DFT results

Ge2S2Sb2Se2Te (space group Cm, no. 8)
functional: SevenNet-0 (machine-learned potential)
remark: doubtful: the cell and its end members may not have kept one structure
energy of mixing from Ge2Sb2Se2Te3 and Ge2Sb2Se2S3 in the Cm structure: 6.279 meV/atom